DFT results

Crystal	Symmetry	Method	Remark	Hole mass (harmonic mean over directions) [m_e]
rhombohedral CsCoS2	R3m	MVS	-	2.226
rhombohedral TlIn4I5	R-3m	GGA-PBEsol	doubtful	0.219
tetragonal La8O8Te3S	P4/mmm	SG4	doubtful	0.554
rhombohedral Sb2S2Se	R3m	v2-sregTM	-	0.527